- amorphous SiO2 with a surface OH density of 4.1 nm⁻², Nb atom (in F3Nb; bonded to 3 F, and to 3 O of the surface) of the adsorbed product of the step O-H* + O-NbF4* → (O)2NbF3* + HF (earlier: NbF5 monomer binds at O-H and loses F as HF), coverage 0.69 per nm²: r2SCAN ΔSCF on r2SCAN+rVV10 geometries (remark: its lab check passed, but had no case like this; one small patch, and a learned potential made the glass; the surface is metastable, as it has a lower form; its calibration, in a metal, may not carry over; the product may have lower forms; less sure, as electrons probably drifted into a level that the hole pulls down; less sure for a transition metal in a compound) core-level Nb 3d5/2 binding energy (from the vacuum level of the adsorbate-free surface, calibrated to one measured line) 214.81 eV